Computed values

gas-phase reaction HfCpCl3 + cyclo[OSiH2OSiH2OSiH2] → Hf(OSiH2OSiH2OSiH2(cyclo[CHCHCHCHCH]))Cl3, second reactant: a molecular model of a siloxane ring of three Si; surface modeled: silica by ωB97X-D3(BJ) -> r(Hf–C) of the reacting bond in the first reactant 2.47 Å, Mayer's bond order for the reacting hafnium-carbon bond in the first-listed reactant 1.82, Hf Hirshfeld charge (first reactant) 0.56 e, R_Si–O (reacting bond in reactant 2) 1.64 Å, Si–O Mayer bond order in the second reactant (reacting bond) 1.11, Si Hirshfeld charge (reaction site, second reactant) 0.51 e
product complex of the gas-phase reaction HfCp2Cl2 + Si(OH)2(OSiH3)2 → Hf(OSi(OH)(OSiH3)2)CpCl2 + CpH, singlet; second reactant: a molecular model of a geminal silanol; surface modeled: silica by ωB97X-D3(BJ) -> Hf–C separation for the bond that undergoes scission in the reaction 4.33 Å, MBO of the Hf–C bond that breaks in the reaction 0.00, H–O separation for the bond that undergoes scission in the reaction 2.64 Å, MBO of the H–O bond that breaks in the reaction 0.00, Hf–O separation for the bond created by the reaction 1.94 Å, Hf–O Mayer BO (bond made in the reaction) 1.00
gas-phase ligand exchange between HfI4 and Al(CH3)3 to form Hf(CH3)I3 and Al(CH3)2I by ωB97X-D3(BJ) -> r(Hf–C) for the bond formed in the first product 2.16 Å, Mayer bond order of the new Hf-C bond in the first product 1.14, Hirshfeld partial charge on the Hf atom of the first product 0.49 e, length of the newly formed Al–I bond in the second product 2.47 Å, MBO(Al–I) for the new bond in the second product 1.13, Hirshfeld charge on Al in the second product 0.53 e
transition state of the gas-phase reaction HfCpCl3 + SiF(OH)(OSiH3)2 → Hf(OSiF(OSiH3)2)Cl3 + CpH, singlet path; second reactant: a molecular model of a silanol beside a fluoride; surface modeled: silica by ωB97X-D3(BJ) (remark: another of the model's groups binds in the highest saddle, which may lie too low) -> length of the breaking Hf–C bond 2.50 Å, Mayer bond order (MBO) of the Hf–C bond being broken 0.81, length of the breaking H–O bond 1.23 Å, Mayer bond order (MBO) of the H–O bond being broken 0.37, forming Hf–O bond length 2.09 Å, MBO(Hf···O) for the bond being formed 0.63